First-principles data

gas-phase reaction Mn(hfac)2 + H2O → Mn(OH)(hfac) + Hhfac, hfac: hexafluoroacetylacetonato by PBE0-D3(BJ) (remark: not checked against measurements) => molar enthalpy of reaction, Δ_rH_m, at 298 K 119.9 kJ/mol, reaction entropy at a temperature of 298 K and a pressure of 1 bar 61 J/(mol K)
gas-phase formation of TaClF4 and SiH2ClF from TaF5 and SiH2Cl2 via ligand exchange by ωB97M-V//ωB97X-D3(BJ) (remark: not checked against measurements) => H(products) − H(reactants) at 298 K -12.3 kJ/mol, molar Gibbs energy change on reaction at 100 °C and a pressure of 1 bar -16.9 kJ/mol, molar Gibbs energy change on reaction at 200 °C and a pressure of 1 bar -18.1 kJ/mol, molar Gibbs energy change on reaction at 300 °C and a pressure of 1 bar -19.2 kJ/mol, molar Gibbs energy change on reaction at 400 °C and a pressure of 1 bar -20.2 kJ/mol
gas-phase reaction HfCl3(OtBu) → HfCl3(OH) + Me2C=CH2 by ωB97M-V//PBE0-D3(BJ) in PySCF (remark: not checked against measurements) => molar enthalpy of reaction, Δ_rH_m, at 298 K 81.2 kJ/mol
gas-phase formation of MoHCl3 and Al(CH3)2Cl from MoCl4 and AlH(CH3)2 via ligand exchange by ωB97M-V//ωB97X-D3(BJ) (remark: not checked against measurements) => H(products) − H(reactants) at 298 K -74.3 kJ/mol, molar Gibbs energy change on reaction at 100 °C and a pressure of 1 bar -79.4 kJ/mol, molar Gibbs energy change on reaction at 200 °C and a pressure of 1 bar -81.2 kJ/mol, molar Gibbs energy change on reaction at 300 °C and a pressure of 1 bar -83.0 kJ/mol, molar Gibbs energy change on reaction at 400 °C and a pressure of 1 bar -84.8 kJ/mol
SiH4 oxidative addition at Ir(Me-amd)(CO)2 forming IrH(Me-amd)(SiH3)(CO)2 in the gas phase, Me-amd: N,N'-dimethylacetamidinate by r2SCAN-D4//ωB97X-D3(BJ) (remark: the same calculation in ωB97M-V missed its lab check on transition metals' reaction enthalpies) => H(products) − H(reactants) at 298 K -55.4 kJ/mol
gas-phase reaction Al(CH3)2Br → Al(CH3)Br + CH3 by ωB97M-V//PBE0-D3(BJ) (remark: not checked against measurements) => 298 K enthalpy of reaction 353.1 kJ/mol
gas-phase reaction SeH(OiPr) → SeH2 + Me2CO by PBE0-D3(BJ) (remark: not checked against measurements) => molar enthalpy of reaction, Δ_rH_m, at 298 K -51.5 kJ/mol, reaction entropy at a temperature of 298 K and a pressure of 1 bar 161 J/(mol K)
gas-phase reaction Be(OiPr)2 → Be(OH)(OiPr) + propene by ωB97M(2)//PBE0-D3(BJ) (remark: not checked against measurements) => molar enthalpy of reaction, Δ_rH_m, at 298 K 57.4 kJ/mol
gas-phase oxidative addition of NH3 to Co(CO)2(NO) to form CoH(NH2)(CO)2(NO) by ωB97M-V//ωB97X-D3(BJ) (remark: this method missed its lab check on transition metals' reaction enthalpies; spin-contaminated; a species has a lower, rearranged form; the path may end in a higher isomer of the product) => H(products) − H(reactants) at 298 K 90.7 kJ/mol, molar Gibbs energy change on reaction at 100 °C and a pressure of 1 bar 144.1 kJ/mol, molar Gibbs energy change on reaction at 200 °C and a pressure of 1 bar 158.2 kJ/mol, molar Gibbs energy change on reaction at 300 °C and a pressure of 1 bar 171.9 kJ/mol, molar Gibbs energy change on reaction at 400 °C and a pressure of 1 bar 185.3 kJ/mol
the gas-phase reaction Mg(tBu)2 → MgH(tBu) + Me2C=CH2 by PBE0-D3(BJ) (remark: not checked against measurements) => molar enthalpy of reaction, Δ_rH_m, at 298 K 70.2 kJ/mol, reaction entropy at a temperature of 298 K and a pressure of 1 bar 166 J/(mol K)
the gas-phase reaction TiCl3(NMe2) → TiHCl3 + MeN=CH2 by ωB97M(2)//PBE0-D3(BJ) (remark: not checked against measurements) => molar enthalpy of reaction, Δ_rH_m, at 298 K 244.4 kJ/mol
gas-phase reaction SiH3(SMe) → SiH2 + MeSH by ωB97M-V//PBE0-D3(BJ) (remark: not checked against measurements) => molar enthalpy of reaction, Δ_rH_m, at 298 K 272.7 kJ/mol, reaction Gibbs free energy at 298 K and 1 bar 228 kJ/mol, reaction Gibbs free energy at 500 K and 1 bar 197 kJ/mol, reaction Gibbs free energy at 700 K and 1 bar 167 kJ/mol
gas-phase formation of MoO2BrCl and SiH2BrCl from MoO2Br2 and SiH2Cl2 via ligand exchange by ωB97M-V//ωB97X-D3(BJ) (remark: not checked against measurements) => H(products) − H(reactants) at 298 K 9.5 kJ/mol, molar Gibbs energy change on reaction at 100 °C and a pressure of 1 bar 4.6 kJ/mol, molar Gibbs energy change on reaction at 200 °C and a pressure of 1 bar 3.2 kJ/mol, molar Gibbs energy change on reaction at 300 °C and a pressure of 1 bar 1.8 kJ/mol, molar Gibbs energy change on reaction at 400 °C and a pressure of 1 bar 0.3 kJ/mol
protonolysis reaction IrF6(g) + HCl(g) → IrClF5(g) + HF(g) by ωB97M-V//ωB97X-D3(BJ) (remark: this method missed its lab check on transition metals' reaction enthalpies; strong spin-orbit coupling is left out) => H(products) − H(reactants) at 298 K -28.1 kJ/mol, molar Gibbs energy change on reaction at 100 °C and a pressure of 1 bar -33.2 kJ/mol, molar Gibbs energy change on reaction at 200 °C and a pressure of 1 bar -34.6 kJ/mol, molar Gibbs energy change on reaction at 300 °C and a pressure of 1 bar -36.1 kJ/mol, molar Gibbs energy change on reaction at 400 °C and a pressure of 1 bar -37.6 kJ/mol
gas-phase silyl group transfer between SiHCl3 and SiH4 producing SiH3SiHCl2 and HCl by PBE0-D3(BJ)//ωB97X-D3(BJ) (remark: not checked against measurements) => H(products) − H(reactants) at 298 K 85.9 kJ/mol
the gas-phase reaction W(NtBu)2(NMe2)2 → W(NtBu)2H(NMe2) + MeN=CH2 by ωB97M(2)//PBE0-D3(BJ) (remark: not checked against measurements) => molar enthalpy of reaction, Δ_rH_m, at 298 K 157.5 kJ/mol
protonolysis reaction WOF4(g) + HI(g) → WOF3I(g) + HF(g) by ωB97M-V//ωB97X-D3(BJ) (remark: this method missed its lab check on transition metals' reaction enthalpies) => H(products) − H(reactants) at 298 K 44.6 kJ/mol, molar Gibbs energy change on reaction at 100 °C and a pressure of 1 bar 41.4 kJ/mol, molar Gibbs energy change on reaction at 200 °C and a pressure of 1 bar 40.6 kJ/mol, molar Gibbs energy change on reaction at 300 °C and a pressure of 1 bar 39.8 kJ/mol, molar Gibbs energy change on reaction at 400 °C and a pressure of 1 bar 39.0 kJ/mol
gas-phase reaction CH2CHNH2 → CH2CH + NH2 by ωB97M-V//PBE0-D3(BJ) (remark: not checked against measurements) => 298 K enthalpy of reaction 432.9 kJ/mol
the gas-phase reaction CpH → Cp + H by optB88-vdW//PBE0-D3(BJ) => 298 K enthalpy of reaction 337.3 kJ/mol
the gas-phase oxidative addition Ru(CO)4 + H2 → RuH2(CO)4 by CCSD(T)//ωB97X-D3(BJ) (remark: the same calculation in ωB97M-V missed its lab check on transition metals' reaction enthalpies) => H(products) − H(reactants) at 298 K -112.7 kJ/mol
gas-phase reaction Mo(cyclo[CH2CHCHCHCHCHCH])(CO)2 + SiH(OSiH3)3 → MoH(cyclo[CH2CHCHCHCHCHCH])(Si(OSiH3)3)(CO)2, second reactant: a molecular model of a hydride; surface modeled: silica by PW6B95-D3(BJ)//ωB97X-D3(BJ) (remark: not checked against measurements; the bond is only partly broken in the product) => H(products) − H(reactants) at 298 K -125.2 kJ/mol
gas-phase reaction PEt3 + HF → PEt2F + C2H6 by ωB97M(2)//PBE0-D3(BJ) => molar enthalpy of reaction, Δ_rH_m, at 298 K -61.3 kJ/mol
the gas-phase reaction ZnCl(NHMe) → ZnHCl + HN=CH2 by CCSD(T)//PBE0-D3(BJ) (remark: not checked against measurements) => molar enthalpy of reaction, Δ_rH_m, at 298 K 107.3 kJ/mol
gas-phase reaction GeH3(SH) → GeH2 + H2S by CCSD(T)//PBE0-D3(BJ) (remark: not checked against measurements) => molar enthalpy of reaction, Δ_rH_m, at 298 K 183.8 kJ/mol
the gas-phase reaction CH3CHNH → CH2CHNH + H by CCSD(T)//PBE0-D3(BJ) (remark: not checked against measurements) => 298 K enthalpy of reaction 384.1 kJ/mol
gas-phase ligand exchange MoHCp(CO)3 + AlH3 → MoH2(CO)3 + AlH2Cp by ωB97M-V//ωB97X-D3(BJ) (remark: not checked against measurements; a species has a lower, rearranged form) => H(products) − H(reactants) at 298 K 248.2 kJ/mol, molar Gibbs energy change on reaction at 100 °C and a pressure of 1 bar 229.2 kJ/mol, molar Gibbs energy change on reaction at 200 °C and a pressure of 1 bar 224.1 kJ/mol, molar Gibbs energy change on reaction at 300 °C and a pressure of 1 bar 219.0 kJ/mol, molar Gibbs energy change on reaction at 400 °C and a pressure of 1 bar 213.9 kJ/mol
gas-phase abstraction pathway from SiH4 + O to SiH3 + OH by r2SCAN-D4//ωB97X-D3(BJ) => H(products) − H(reactants) at 298 K -67.8 kJ/mol
the gas-phase reaction AsH2(tBu) + HF → AsH(tBu)F + H2 by r2SCAN-D4//PBE0-D3(BJ) => molar enthalpy of reaction, Δ_rH_m, at 298 K -6.5 kJ/mol
gas-phase reaction MoOCl4 + Si(OH)(OSiH3)3 → MoO(OSi(OSiH3)3)Cl3 + HCl, second reactant: a molecular model of a lone silanol; surface modeled: silica by PW6B95-D3(BJ)//ωB97X-D3(BJ) (remark: not checked against measurements; the new group bends back onto the metal, which a surface may not allow) => H(products) − H(reactants) at 298 K -43.5 kJ/mol
the gas-phase reaction Si(OtBu)4 → Si(OH)(OtBu)3 + Me2C=CH2 by ωB97M(2)//PBE0-D3(BJ) (remark: not checked against measurements) => molar enthalpy of reaction, Δ_rH_m, at 298 K 68.9 kJ/mol
protonolysis reaction ZrF4(g) + CH3OH(g) → Zr(CH3O)F3(g) + HF(g) by PBE0-D3(BJ)//ωB97X-D3(BJ) (remark: the same calculation in ωB97M-V missed its lab check on transition metals' reaction enthalpies) => H(products) − H(reactants) at 298 K 27.2 kJ/mol
gas-phase reaction HfEt4 + HF → HfEt3F + C2H6 by ωB97M(2)//PBE0-D3(BJ) => molar enthalpy of reaction, Δ_rH_m, at 298 K -246.7 kJ/mol